formula & case & functional & remark & result \\
\hline
gaseous MoCp(CO) & name: carbonyl(cyclopentadienyl)molybdenum & PBE0-D3(BJ)//ωB97X-D3(BJ) & a ground state's spin is unsure & electronic energy of the sextet relative to the doublet 0.05 eV; electronic spin-state splitting E$_{quartet}$ − E$_{doublet}$ 0.28 eV \\
gaseous FeI2(CO)3⁺ & doublet, rearranged, cation of: tricarbonyldiiodoiron & PBE0-D3(BJ)//ωB97X-D3(BJ) & a ground state's spin is unsure; lacks the spin-orbit correction & electronic energy of the sextet relative to the doublet 0.17 eV \\
gaseous PdO2⁺ & doublet, cation of: palladium dioxide & r2SCAN-D4//ωB97X-D3(BJ) & - & electronic energy of the sextet relative to the doublet 0.74 eV \\